Simulation summary

According to r²SCAN, LaCoIn2Bi (P4/mmm) has an E_form of -0.38 eV per atom.
According to HSE06, AlInSe2 (Pmmn) (superlattice with a 2 + 2 repeat) has an E_form of -0.64 eV per atom.
According to PET-OMat-S (machine-learned potential), Mg2RuIrZn2 (Amm2) (superlattice with a 1 + 1 repeat) has an E_form of -0.16 eV per atom.
At the PET-OMat-S (machine-learned potential) level, FeCoPt6 (Fm-3m) (superlattice with a 1 + 1 repeat) shows an E_form of -0.14 eV per atom.
According to r²SCAN-L, TaRh2Ni (Amm2) (remark: doubtful: it includes the strain energy of another functional's geometry) has an E_form of -0.47 eV per atom.
According to TM, Sc2AuCd (P4/mmm) (remark: doubtful: it includes the strain energy of another functional's geometry) has an E_form of -0.51 eV per atom.
At the r²SCAN level, Z phase (NbCrN) shows an E_form of -0.83 eV per atom.
According to HSE06, BaMgCoGa2 (P4/mmm) (remark: doubtful: it includes the strain energy of another functional's geometry) has an E_form of -0.18 eV per atom.
At the LDA level, KNaIn2As2 (Cm) (superlattice with a 1 + 1 repeat) (remark: doubtful: it includes the strain energy of another functional's geometry) shows an E_form of -0.41 eV per atom.
At the PBEsol level, Ag4Pb2Se3S3 (Cm) (superlattice with a 2 + 2 repeat) shows an E_form of -0.08 eV per atom.
At the OFR2 level, A15 V3Ga (remark: doubtful: it includes the strain energy of another functional's geometry) shows an E_form of -0.21 eV per atom.
According to r²SCAN, V2IrRh (Cmmm) (superlattice with a 2 + 2 repeat) has an E_form of -0.52 eV per atom.